Calculated properties

[PBEsol] cerium dialuminide [Fd-3m], neutral V_{Ce} center, 24-atom cell: mean outward shift of the defect site's first shell of neighbours = -0.008 Å, largest shift of a host atom = 0.131 Å
[rev-vdW-DF2] GeSb2Se4 [R3m], neutral V_{Sb} center (site 1 of 2), 28-atom cell: mean outward shift of the defect site's first shell of neighbours = -0.014 Å, largest shift of a host atom = 0.160 Å
[PBEsol] magnesium zinc oxide MgZnO2 [P3m1], neutral V_{O} center (site 5 of 6), 36-atom cell: mean outward shift of the defect site's first shell of neighbours = -0.092 Å, largest shift of a host atom = 0.309 Å
[PBE] CHfNZr [R3m], neutral Zr_{Hf} center, 28-atom cell: mean outward shift of the defect site's first shell of neighbours = 0.021 Å, largest shift of a host atom = 0.027 Å
[rev-vdW-DF2] Bi2GeSb2Te7 [P-3m1], neutral Sb_{Bi} center, 36-atom cell: mean outward shift of the defect site's first shell of neighbours = -0.047 Å, largest shift of a host atom = 0.063 Å
[PBEsol] GeO4Si [P21/c], neutral V_{Si} center, 36-atom cell: mean outward shift of the defect site's first shell of neighbours = 0.111 Å, largest shift of a host atom = 0.163 Å
[PBEsol] titanium aluminum oxide TiAlO3 [R3c], neutral V_{O} center, 40-atom cell: mean outward shift of the defect site's first shell of neighbours = -0.129 Å, largest shift of a host atom = 0.317 Å
[PBEsol] indium gallium selenide InGaSe2 [P4/mmm], neutral Ga_{In} center, 32-atom cell: mean outward shift of the defect site's first shell of neighbours = -0.038 Å, largest shift of a host atom = 0.040 Å
[r2SCAN] shandite-type Pb2Rh3Se2, neutral Rh_{Pb} center (6-fold site), 28-atom cell: mean outward shift of the defect site's first shell of neighbours = 0.204 Å, largest shift of a host atom = 0.348 Å
[rev-vdW-DF2] tungsten molybdenum selenide WMoSe4 [P-6m2], neutral Mo_{Se} center (next to 3 Mo), 24-atom cell: mean outward shift of the defect site's first shell of neighbours = -0.061 Å, largest shift of a host atom = 0.062 Å
[PBE] manganese gallium oxide [Fd-3m], neutral V_{Mn} center, 28-atom cell: mean outward shift of the defect site's first shell of neighbours = 0.123 Å, largest shift of a host atom = 0.239 Å
[PBE] magnesium zinc oxide Mg3ZnO4 [Pm-3m], neutral V_{O} center (next to 6 Mg), 32-atom cell: mean outward shift of the defect site's first shell of neighbours = 0.020 Å, largest shift of a host atom = 0.020 Å
[PBE] C4GeSi3Sn2 [Cm], neutral Ge_{Si} center (site 2 of 3), 30-atom cell: mean outward shift of the defect site's first shell of neighbours = 0.097 Å, largest shift of a host atom = 0.282 Å
[PBEsol] niobium tungsten carbide Nb3WC4 [Pm-3m], neutral V_{C} center (next to 6 Nb), 32-atom cell: mean outward shift of the defect site's first shell of neighbours = 0.073 Å, largest shift of a host atom = 0.073 Å
[PBEsol] Fe2Pt3Ni3 [P-4m2], neutral Fe vacancy (next to 8 Ni and 4 Pt), under -2% of biaxial strain in the (001) plane, 32-atom cell: mean outward shift of the defect site's first shell of neighbours = -0.013 Å, largest shift of a host atom = 0.042 Å
[LDA] chalcopyrite ZnSiP2 [I-42d], neutral Si-on-Zn antisite, 32-atom cell: mean outward shift of the defect site's first shell of neighbours = -0.044 Å, largest shift of a host atom = 0.057 Å
[PBE] GeO4Sn [Cmmm], neutral Sn_{Ge} center, 24-atom cell: mean outward shift of the defect site's first shell of neighbours = 0.108 Å, largest shift of a host atom = 0.130 Å
[PBE] Pb5CdTe6 [P-1], neutral Te-on-Pb antisite (site 2 of 3), 24-atom cell: mean outward shift of the defect site's first shell of neighbours = 0.021 Å, largest shift of a host atom = 0.696 Å
[PBE] tantalum disilicide [P3112], neutral V_{Ta} center, 27-atom cell: mean outward shift of the defect site's first shell of neighbours = -0.076 Å, largest shift of a host atom = 0.171 Å
[PBE] Cr3Si-type Nb3Rh, neutral V_{Nb} center, 32-atom cell: mean outward shift of the defect site's first shell of neighbours = -0.027 Å, largest shift of a host atom = 0.173 Å
[PBEsol] AsCd2P3 [C2], neutral V_{Cd} center, 24-atom cell: mean outward shift of the defect site's first shell of neighbours = -0.010 Å, largest shift of a host atom = 0.098 Å
[PBE] lanthanum gold silicide LaAu2Si2 [I4/mmm], neutral Si_{Au} center, 25-atom cell: mean outward shift of the defect site's first shell of neighbours = -0.007 Å, largest shift of a host atom = 0.043 Å
[LDA] zirconium niobium molybdenum nitride Zr2NbMoN4 [Pmm2], neutral V_{Zr} center (site 2 of 2), 32-atom cell: mean outward shift of the defect site's first shell of neighbours = 0.047 Å, largest shift of a host atom = 0.103 Å
[PBE] rock-salt muriate of potash [Fm-3m], neutral V_{K} center, 32-atom cell: mean outward shift of the defect site's first shell of neighbours = 0.127 Å, largest shift of a host atom = 0.127 Å